DFT results

Calculations on an indium-on-tungsten substitution (In_W) in WB (tungsten monoboride) in C2/c (1 in 14) with GGA-PBEsol yield an electronic DOS in a window of about ±0.4 eV centered on the Fermi energy of 0.377 states/eV per atom.

Calculations on a scandium-on-germanium substitution (Sc_Ge) in beta-molybdenum digermanide in I4/mmm (1 in 18) with rev-vdW-DF2 yield an electronic DOS in a window of about ±0.4 eV centered on the Fermi energy of 0.313 states/eV per atom.

With r2SCAN+SOC, we obtain for Al2CuZr in P4/mmm an electronic DOS in a window of about ±0.4 eV centered on the Fermi energy of 0.381 states/eV per atom.

Calculations on Cd substituting for Pd in PdAu7 in Fm-3m (1 in 4) with HSE06 yield a ΔE_sub of -0.07 eV.

Calculations on a sheet of InGaSTe in R3m (3 layers) with r2SCAN+D3(BJ) (remark: doubtful) yield a VBM depth below vacuum of 6.17 eV.

Calculations on the (100) surface plane of Sn3Ir2 in C2/c (9.9 Å film) with r²SCAN yield an electronic DOS in a window of about ±0.2 eV centered on the Fermi energy of 0.432 states/eV per atom.

With GGA-PBEsol, we obtain for a tin-on-gallium substitution (Sn_Ga) (next to 8 Ga and 4 Mn) in Ga3Mn2 in P4/m (1 in 18) a ΔE_sub of 1.30 eV.

Calculations on Mg2PdO4 in Cmmm with MACE-MPA-0 (machine-learned potential) yield a B_0 of 103 GPa.

Calculations on neutral antisite nickel on the titanium sublattice (Ni_Ti) in GaNiPdTi in F-43m (32-atom cell) with r²SCAN yield a mean outward relaxation of the nearest neighbours around the defect of 0.004 Å and a maximum displacement of a host atom from its unrelaxed position of 0.030 Å.

With r2SCAN+D3(BJ), we obtain for a germanium-on-aluminum substitution (Ge_Al) in AlB2 (aluminium diboride) in P6/mmm (1 in 8) an electronic DOS in a window of about ±0.4 eV centered on the Fermi energy of 0.116 states/eV per atom.

With HSE06+D3(BJ), we obtain for Sb substituting for Se (site 3 of 4) in AsSe2 in C2/m (1 in 24) a computed width of the largest electronic gap close to E_F of 0.784 eV and a computed energy separation between the highest filled and lowest empty states of 0.000 eV.

Calculations on a two-dimensional (2D) nanosheet of Mg2SeI2 in R-3m (2 layers) with r2SCAN+D3(BJ) yield an EA of 3.22 eV.